Computed values

Formula  Case  Theory  Remark  Result
gaseous Si(SH)4  name: tetrakis(sulfanyl)silane  G0W0@ωB97X-D3(BJ)//ωB97X-D3(BJ)  -  ionisation energy of occupied level 1, counted from the highest, degenerate levels grouped 9.9 eV; ionisation energy of occupied level 2, counted from the highest, degenerate levels grouped 10.5 eV; ionisation energy of occupied level 3, counted from the highest, degenerate levels grouped 11.9 eV; ionisation energy of occupied level 4, counted from the highest, degenerate levels grouped 12.7 eV; ionisation energy of occupied level 5, counted from the highest, degenerate levels grouped 13.3 eV; ionisation energy of occupied level 6, counted from the highest, degenerate levels grouped 14.6 eV
gaseous Ir(cod)  name: (1,5-cyclooctadiene)iridium  G0W0@ωB97X-D3(BJ)//ωB97X-D3(BJ)  not checked against measurements  ionisation energy of occupied level 1, counted from the highest, degenerate levels grouped 5.8 eV; ionisation energy of occupied level 2, counted from the highest, degenerate levels grouped 7.0 eV; ionisation energy of occupied level 3, counted from the highest, degenerate levels grouped 7.3 eV; ionisation energy of occupied level 4, counted from the highest, degenerate levels grouped 7.5 eV; ionisation energy of occupied level 5, counted from the highest, degenerate levels grouped 7.8 eV; ionisation energy of occupied level 6, counted from the highest, degenerate levels grouped 8.1 eV
gaseous InMe2I  name: iododimethylindium  G0W0@ωB97X-D3(BJ)//ωB97X-D3(BJ)  -  ionisation energy of occupied level 1, counted from the highest, degenerate levels grouped 9.1 eV
gaseous CH2  name: methylene  G0W0@ωB97X-D3(BJ)//ωB97X-D3(BJ)  not checked against measurements  ionisation energy of occupied level 1, counted from the highest, degenerate levels grouped 10.3 eV; ionisation energy of occupied level 2, counted from the highest, degenerate levels grouped 11.4 eV; ionisation energy of occupied level 3, counted from the highest, degenerate levels grouped 15.8 eV; ionisation energy of occupied level 4, counted from the highest, degenerate levels grouped 16.6 eV; ionisation energy of occupied level 5, counted from the highest, degenerate levels grouped 20.5 eV; ionisation energy of occupied level 6, counted from the highest, degenerate levels grouped 22.7 eV
gaseous OsCp2  name: bis(cyclopentadienyl)osmium  G0W0@ωB97X-D3(BJ)//ωB97X-D3(BJ)  not checked against measurements  ionisation energy of occupied level 1, counted from the highest, degenerate levels grouped 7.1 eV; ionisation energy of occupied level 2, counted from the highest, degenerate levels grouped 8.8 eV; ionisation energy of occupied level 3, counted from the highest, degenerate levels grouped 10.2 eV; ionisation energy of occupied level 4, counted from the highest, degenerate levels grouped 12.2 eV; ionisation energy of occupied level 5, counted from the highest, degenerate levels grouped 13.0 eV; ionisation energy of occupied level 6, counted from the highest, degenerate levels grouped 13.8 eV
gaseous SiH3CH2SiH2Me  name: 1,3-disilabutane  G0W0@ωB97X-D3(BJ)//ωB97X-D3(BJ)  -  ionisation energy of occupied level 1, counted from the highest, degenerate levels grouped 11.1 eV; ionisation energy of occupied level 2, counted from the highest, degenerate levels grouped 11.4 eV; ionisation energy of occupied level 3, counted from the highest, degenerate levels grouped 11.8 eV; ionisation energy of occupied level 4, counted from the highest, degenerate levels grouped 12.3 eV; ionisation energy of occupied level 5, counted from the highest, degenerate levels grouped 12.4 eV; ionisation energy of occupied level 6, counted from the highest, degenerate levels grouped 13.1 eV
gaseous ZrCpCl3  name: trichloro(cyclopentadienyl)zirconium  G0W0@ωB97X-D3(BJ)//ωB97X-D3(BJ)  not checked against measurements  ionisation energy of occupied level 1, counted from the highest, degenerate levels grouped 9.9 eV; ionisation energy of occupied level 2, counted from the highest, degenerate levels grouped 11.2 eV; ionisation energy of occupied level 3, counted from the highest, degenerate levels grouped 11.7 eV; ionisation energy of occupied level 4, counted from the highest, degenerate levels grouped 12.2 eV; ionisation energy of occupied level 5, counted from the highest, degenerate levels grouped 12.6 eV; ionisation energy of occupied level 6, counted from the highest, degenerate levels grouped 14.2 eV
gaseous GaMe2I  name: iododimethylgallium  G0W0@ωB97X-D3(BJ)//ωB97X-D3(BJ)  -  ionisation energy of occupied level 1, counted from the highest, degenerate levels grouped 9.3 eV
gaseous RhOI2  name: diiodooxorhodium  G0W0@ωB97X-D3(BJ)//ωB97X-D3(BJ)  not checked against measurements  ionisation energy of occupied level 1, counted from the highest, degenerate levels grouped 9.3 eV; ionisation energy of occupied level 2, counted from the highest, degenerate levels grouped 9.5 eV; ionisation energy of occupied level 3, counted from the highest, degenerate levels grouped 9.7 eV; ionisation energy of occupied level 4, counted from the highest, degenerate levels grouped 10.0 eV; ionisation energy of occupied level 5, counted from the highest, degenerate levels grouped 10.1 eV; ionisation energy of occupied level 6, counted from the highest, degenerate levels grouped 10.5 eV
gaseous TiMeCl2  name: dichloro(methyl)titanium  G0W0@ωB97X-D3(BJ)//ωB97X-D3(BJ)  not checked against measurements  ionisation energy of occupied level 1, counted from the highest, degenerate levels grouped 9.0 eV; ionisation energy of occupied level 2, counted from the highest, degenerate levels grouped 10.6 eV; ionisation energy of occupied level 3, counted from the highest, degenerate levels grouped 10.7 eV; ionisation energy of occupied level 4, counted from the highest, degenerate levels grouped 12.0 eV; ionisation energy of occupied level 5, counted from the highest, degenerate levels grouped 12.2 eV; ionisation energy of occupied level 6, counted from the highest, degenerate levels grouped 12.3 eV
gaseous AlH2(OtBu)  name: (tert-butoxo)dihydridoaluminium  G0W0@ωB97X-D3(BJ)//ωB97X-D3(BJ)  -  ionisation energy of occupied level 1, counted from the highest, degenerate levels grouped 10.4 eV
gaseous MoO2Et  name: ethyldioxomolybdenum  G0W0@ωB97X-D3(BJ)//ωB97X-D3(BJ)  not checked against measurements  ionisation energy of occupied level 1, counted from the highest, degenerate levels grouped 8.4 eV; ionisation energy of occupied level 2, counted from the highest, degenerate levels grouped 10.3 eV; ionisation energy of occupied level 3, counted from the highest, degenerate levels grouped 10.7 eV; ionisation energy of occupied level 4, counted from the highest, degenerate levels grouped 11.5 eV; ionisation energy of occupied level 5, counted from the highest, degenerate levels grouped 11.9 eV; ionisation energy of occupied level 6, counted from the highest, degenerate levels grouped 12.1 eV
gaseous Co(OAc)3  name: tris(acetato)cobalt  G0W0@ωB97X-D3(BJ)//ωB97X-D3(BJ)  not checked against measurements  ionisation energy of occupied level 1, counted from the highest, degenerate levels grouped 10.3 eV; ionisation energy of occupied level 2, counted from the highest, degenerate levels grouped 10.7 eV; ionisation energy of occupied level 3, counted from the highest, degenerate levels grouped 11.0 eV; ionisation energy of occupied level 4, counted from the highest, degenerate levels grouped 11.3 eV; ionisation energy of occupied level 5, counted from the highest, degenerate levels grouped 11.3 eV; ionisation energy of occupied level 6, counted from the highest, degenerate levels grouped 12.0 eV
gaseous RuCpH  name: (cyclopentadienyl)hydridoruthenium  G0W0@ωB97X-D3(BJ)//ωB97X-D3(BJ)  not checked against measurements  ionisation energy of occupied level 1, counted from the highest, degenerate levels grouped 7.4 eV; ionisation energy of occupied level 2, counted from the highest, degenerate levels grouped 7.9 eV; ionisation energy of occupied level 3, counted from the highest, degenerate levels grouped 8.1 eV; ionisation energy of occupied level 4, counted from the highest, degenerate levels grouped 9.2 eV; ionisation energy of occupied level 5, counted from the highest, degenerate levels grouped 10.3 eV; ionisation energy of occupied level 6, counted from the highest, degenerate levels grouped 10.6 eV
gaseous RuMe2  name: dimethylruthenium  G0W0@ωB97X-D3(BJ)//ωB97X-D3(BJ)  not checked against measurements  ionisation energy of occupied level 1, counted from the highest, degenerate levels grouped 7.5 eV; ionisation energy of occupied level 2, counted from the highest, degenerate levels grouped 7.8 eV; ionisation energy of occupied level 3, counted from the highest, degenerate levels grouped 8.4 eV; ionisation energy of occupied level 4, counted from the highest, degenerate levels grouped 9.2 eV; ionisation energy of occupied level 5, counted from the highest, degenerate levels grouped 9.8 eV; ionisation energy of occupied level 6, counted from the highest, degenerate levels grouped 10.2 eV
gaseous YOCl  name: chlorooxoyttrium  G0W0@ωB97X-D3(BJ)//ωB97X-D3(BJ)  not checked against measurements  ionisation energy of occupied level 1, counted from the highest, degenerate levels grouped 9.4 eV; ionisation energy of occupied level 2, counted from the highest, degenerate levels grouped 9.9 eV; ionisation energy of occupied level 3, counted from the highest, degenerate levels grouped 10.9 eV; ionisation energy of occupied level 4, counted from the highest, degenerate levels grouped 11.5 eV; ionisation energy of occupied level 5, counted from the highest, degenerate levels grouped 23.1 eV; ionisation energy of occupied level 6, counted from the highest, degenerate levels grouped 24.2 eV
gaseous ZrCp(NMe2)3  name: (cyclopentadienyl)tris(dimethylamido)zirconium  G0W0@ωB97X-D3(BJ)//ωB97X-D3(BJ)  not checked against measurements  ionisation energy of occupied level 1, counted from the highest, degenerate levels grouped 7.3 eV; ionisation energy of occupied level 2, counted from the highest, degenerate levels grouped 7.9 eV; ionisation energy of occupied level 3, counted from the highest, degenerate levels grouped 8.1 eV; ionisation energy of occupied level 4, counted from the highest, degenerate levels grouped 8.9 eV; ionisation energy of occupied level 5, counted from the highest, degenerate levels grouped 10.5 eV; ionisation energy of occupied level 6, counted from the highest, degenerate levels grouped 10.9 eV
gaseous SnH2(NH2)  name: amidodihydridotin  G0W0@ωB97X-D3(BJ)//ωB97X-D3(BJ)  not checked against measurements  ionisation energy of occupied level 1, counted from the highest, degenerate levels grouped 7.9 eV; ionisation energy of occupied level 2, counted from the highest, degenerate levels grouped 9.8 eV; ionisation energy of occupied level 3, counted from the highest, degenerate levels grouped 10.7 eV; ionisation energy of occupied level 4, counted from the highest, degenerate levels grouped 11.4 eV; ionisation energy of occupied level 5, counted from the highest, degenerate levels grouped 11.8 eV; ionisation energy of occupied level 6, counted from the highest, degenerate levels grouped 12.4 eV
gaseous SiMe2(OEt)2  name: diethoxydimethylsilane  G0W0@ωB97X-D3(BJ)//ωB97X-D3(BJ)  -  ionisation energy of occupied level 1, counted from the highest, degenerate levels grouped 10.3 eV; ionisation energy of occupied level 2, counted from the highest, degenerate levels grouped 10.6 eV; ionisation energy of occupied level 3, counted from the highest, degenerate levels grouped 10.6 eV; ionisation energy of occupied level 4, counted from the highest, degenerate levels grouped 11.7 eV; ionisation energy of occupied level 5, counted from the highest, degenerate levels grouped 11.8 eV; ionisation energy of occupied level 6, counted from the highest, degenerate levels grouped 12.8 eV
gaseous MoEtCl  name: chloro(ethyl)molybdenum  G0W0@ωB97X-D3(BJ)//ωB97X-D3(BJ)  not checked against measurements  ionisation energy of occupied level 1, counted from the highest, degenerate levels grouped 8.0 eV; ionisation energy of occupied level 2, counted from the highest, degenerate levels grouped 8.1 eV; ionisation energy of occupied level 3, counted from the highest, degenerate levels grouped 8.6 eV; ionisation energy of occupied level 4, counted from the highest, degenerate levels grouped 9.7 eV; ionisation energy of occupied level 5, counted from the highest, degenerate levels grouped 10.0 eV; ionisation energy of occupied level 6, counted from the highest, degenerate levels grouped 10.9 eV
gaseous Sn(allyl)Me3  name: (allyl)trimethyltin  G0W0@ωB97X-D3(BJ)//ωB97X-D3(BJ)  -  ionisation energy of occupied level 1, counted from the highest, degenerate levels grouped 8.7 eV
gaseous AlMe2(SiMe3)  name: dimethyl(trimethylsilyl)aluminium  G0W0@ωB97X-D3(BJ)//ωB97X-D3(BJ)  -  ionisation energy of occupied level 1, counted from the highest, degenerate levels grouped 8.6 eV
gaseous Ir(iPr-amd)  name: (N,N'-diisopropylacetamidinato)iridium  G0W0@ωB97X-D3(BJ)//ωB97X-D3(BJ)  not checked against measurements  ionisation energy of occupied level 1, counted from the highest, degenerate levels grouped 5.9 eV; ionisation energy of occupied level 2, counted from the highest, degenerate levels grouped 6.0 eV; ionisation energy of occupied level 3, counted from the highest, degenerate levels grouped 6.5 eV; ionisation energy of occupied level 4, counted from the highest, degenerate levels grouped 7.5 eV; ionisation energy of occupied level 5, counted from the highest, degenerate levels grouped 8.5 eV; ionisation energy of occupied level 6, counted from the highest, degenerate levels grouped 11.0 eV
gaseous Ge(SH)3  name: tris(sulfanyl)germanium  G0W0@ωB97X-D3(BJ)//ωB97X-D3(BJ)  not checked against measurements  ionisation energy of occupied level 1, counted from the highest, degenerate levels grouped 8.2 eV; ionisation energy of occupied level 2, counted from the highest, degenerate levels grouped 9.9 eV; ionisation energy of occupied level 3, counted from the highest, degenerate levels grouped 10.1 eV; ionisation energy of occupied level 4, counted from the highest, degenerate levels grouped 10.5 eV; ionisation energy of occupied level 5, counted from the highest, degenerate levels grouped 10.9 eV; ionisation energy of occupied level 6, counted from the highest, degenerate levels grouped 11.5 eV
gaseous Nb(NtBu)Br3  name: tribromo(tert-butylimido)niobium  G0W0@ωB97X-D3(BJ)//ωB97X-D3(BJ)  not checked against measurements  ionisation energy of occupied level 1, counted from the highest, degenerate levels grouped 9.9 eV; ionisation energy of occupied level 2, counted from the highest, degenerate levels grouped 10.5 eV; ionisation energy of occupied level 3, counted from the highest, degenerate levels grouped 11.1 eV; ionisation energy of occupied level 4, counted from the highest, degenerate levels grouped 11.2 eV; ionisation energy of occupied level 5, counted from the highest, degenerate levels grouped 11.8 eV; ionisation energy of occupied level 6, counted from the highest, degenerate levels grouped 12.2 eV
gaseous VO(OiPr)2  name: diisopropoxooxovanadium  G0W0@ωB97X-D3(BJ)//ωB97X-D3(BJ)  not checked against measurements  ionisation energy of occupied level 1, counted from the highest, degenerate levels grouped 8.6 eV; ionisation energy of occupied level 2, counted from the highest, degenerate levels grouped 10.5 eV; ionisation energy of occupied level 3, counted from the highest, degenerate levels grouped 11.0 eV; ionisation energy of occupied level 4, counted from the highest, degenerate levels grouped 11.3 eV; ionisation energy of occupied level 5, counted from the highest, degenerate levels grouped 11.8 eV; ionisation energy of occupied level 6, counted from the highest, degenerate levels grouped 12.3 eV
gaseous CoCl(CO)  name: carbonylchlorocobalt  G0W0@ωB97X-D3(BJ)//ωB97X-D3(BJ)  not checked against measurements  ionisation energy of occupied level 1, counted from the highest, degenerate levels grouped 9.2 eV; ionisation energy of occupied level 2, counted from the highest, degenerate levels grouped 9.6 eV; ionisation energy of occupied level 3, counted from the highest, degenerate levels grouped 10.1 eV; ionisation energy of occupied level 4, counted from the highest, degenerate levels grouped 10.7 eV; ionisation energy of occupied level 5, counted from the highest, degenerate levels grouped 10.9 eV; ionisation energy of occupied level 6, counted from the highest, degenerate levels grouped 11.0 eV
gaseous GaMe3(NH3)  name: amminetrimethylgallium  G0W0@ωB97X-D3(BJ)//ωB97X-D3(BJ)  -  ionisation energy of occupied level 1, counted from the highest, degenerate levels grouped 9.0 eV
gaseous GeN  name: germanium mononitride  G0W0@ωB97X-D3(BJ)//ωB97X-D3(BJ)  not checked against measurements  ionisation energy of occupied level 1, counted from the highest, degenerate levels grouped 9.6 eV; ionisation energy of occupied level 2, counted from the highest, degenerate levels grouped 9.8 eV; ionisation energy of occupied level 3, counted from the highest, degenerate levels grouped 10.3 eV; ionisation energy of occupied level 4, counted from the highest, degenerate levels grouped 11.4 eV; ionisation energy of occupied level 5, counted from the highest, degenerate levels grouped 14.6 eV; ionisation energy of occupied level 6, counted from the highest, degenerate levels grouped 15.0 eV
gaseous SiH3(NEtMe)  name: (ethylmethylamino)silane  G0W0@ωB97X-D3(BJ)//ωB97X-D3(BJ)  -  ionisation energy of occupied level 1, counted from the highest, degenerate levels grouped 8.7 eV; ionisation energy of occupied level 2, counted from the highest, degenerate levels grouped 12.3 eV; ionisation energy of occupied level 3, counted from the highest, degenerate levels grouped 12.4 eV; ionisation energy of occupied level 4, counted from the highest, degenerate levels grouped 12.8 eV; ionisation energy of occupied level 5, counted from the highest, degenerate levels grouped 13.3 eV; ionisation energy of occupied level 6, counted from the highest, degenerate levels grouped 14.2 eV
gaseous BH2(NHMe)  name: (methylamino)borane  G0W0@ωB97X-D3(BJ)//ωB97X-D3(BJ)  -  ionisation energy of occupied level 1, counted from the highest, degenerate levels grouped 10.5 eV; ionisation energy of occupied level 2, counted from the highest, degenerate levels grouped 12.0 eV; ionisation energy of occupied level 3, counted from the highest, degenerate levels grouped 13.6 eV; ionisation energy of occupied level 4, counted from the highest, degenerate levels grouped 14.5 eV; ionisation energy of occupied level 5, counted from the highest, degenerate levels grouped 15.4 eV; ionisation energy of occupied level 6, counted from the highest, degenerate levels grouped 16.3 eV
gaseous RuO(OH)  name: hydroxooxoruthenium  G0W0@ωB97X-D3(BJ)//ωB97X-D3(BJ)  not checked against measurements; a ground state's spin is unsure  ionisation energy of occupied level 1, counted from the highest, degenerate levels grouped 8.0 eV; ionisation energy of occupied level 2, counted from the highest, degenerate levels grouped 9.2 eV; ionisation energy of occupied level 3, counted from the highest, degenerate levels grouped 9.7 eV; ionisation energy of occupied level 4, counted from the highest, degenerate levels grouped 12.4 eV; ionisation energy of occupied level 5, counted from the highest, degenerate levels grouped 13.5 eV; ionisation energy of occupied level 6, counted from the highest, degenerate levels grouped 14.1 eV